{"compound": "CaLa₂Hf", "space_group": "P-3m1", "method": "DFT (PBE)", "mean atomic volume [Å3/atom]": 33.5}
{"compound": "NaCl-type gadolinium nitride", "system": "+1% biaxial strain in (110), no Poisson relaxation", "method": "PET-OMat-S (machine-learned potential)", "remark": "without LO-TO splitting", "highest Γ-point phonon frequency [cm⁻¹]": 60}
{"compound": "CdZnSSe", "space_group": "Pmm2", "system": "-0.8% strain applied along the [001] axis", "method": "DFT (PBE)", "energy difference ΔE with respect to the unstrained lattice [meV atom⁻¹]": 0.205, "tension-positive uniaxial stress [GPa]": -0.299}
{"compound": "molybdenum ditelluride (MoTe₂)", "system": "two-dimensional crystal", "method": "DFT (LDA)", "cell parameter a [Å]": 3.467, "mean nearest-neighbour (NN) spacing [Å]": 2.688, "thickness excluding van der Waals radii [Å]": 3.589, "shortest Mo–neighbor distance in the first coordination shell [Å]": 2.688, "longest Mo–X distance (X = first-shell neighbor) [Å]": 2.688}
{"compound": "WMoSSe₃", "space_group": "Pmn2₁", "system": "(010) biaxial strain, ε = -1%", "method": "PBE+D3(BJ)", "remark": "doubtful", "m_e* [m₀]": 0.48}
{"compound": "Sr₂LaNbO₆", "space_group": "Pmm2", "system": "(001) biaxial strain, ε = -3%", "method": "DFT (PBEsol)", "m_e* [m₀]": 0.54}
{"compound": "Zn6S3SeTe2", "space_group": "P3m1", "system": "+1.6% biaxial strain in the (0001) plane, other dimensions held", "method": "HSE06@PBE", "calculated band gap E_g [eV]": 1.24}
{"compound": "HfNb₂TiO₈", "space_group": "Cmm2", "method": "DFT (PBEsol)", "cell parameter a [Å]": 6.731, "b-axis lattice constant [Å]": 6.736, "c lattice constant [Å]": 6.126, "ρ_calc [g cm⁻³]": 6.458, "mean nearest-neighbour (NN) spacing [Å]": 2.013}
{"compound": "Zn₂PI", "space_group": "P3m1", "method": "PBE+D3(BJ)", "hole effective mass (harmonic mean over directions) [m₀]": 0.242}
{"compound": "silica (SiO₂)", "space_group": "P1", "method": "PW91", "calculated band gap E_g [eV]": 6.26, "measured": "SiO2 (phase not stated): band gap = 9.0 eV (300 K)"}
{"compound": "potassium stannate (K₂SnO₃)", "space_group": "Pnma", "system": "(100) biaxial strain, ε = +1.5%", "method": "DFT (PBEsol)", "average of the two in-plane principal stresses (tension taken as positive) [GPa]": 1.375}
{"compound": "ordered Ge₂.₅Si₀.₅N₄", "space_group": "R-3m", "system": "-1.2% strain applied along the [1-100] axis", "method": "DFT (r2SCAN)", "remark": "doubtful", "hole effective mass (harmonic mean over directions) [m₀]": 0.768}